Calculated properties

4H-carborundum (space group P63mc), V_C-Ge_Si complex, 4H polytype, charge +1, spin 1/2, on the hexagonal site of Si and the quasi-cubic site of C, about Cs symmetry, nucleus: C with 4 Si at 1.85 to 1.91 Å, 3.74 Å from the atom with the most spin, mean of 2 alike by DD-PBE0 on HSE06 geometries => isotropic HFCC for ¹³C 17.0 MHz, b(¹³C) (where A∥ = a + 2b) 2.51 MHz, ∫(ρ↑ − ρ↓) dV over the atom's Voronoi cell 0.026 electrons
C (space group Fd-3m), O on C's site next to a vacancy of C, charge 0, spin 1, about C3v symmetry, nucleus: C with 4 C at 1.54 to 1.55 Å, 2.45 Å from the atom with the most spin, mean of 6 alike by r2SCAN on HSE06 geometries (remark: in a test radical the isotropic part was over 25% off the all-electron value) => isotropic HFCC for ¹³C 15.6 MHz, b(¹³C) (where A∥ = a + 2b) 2.04 MHz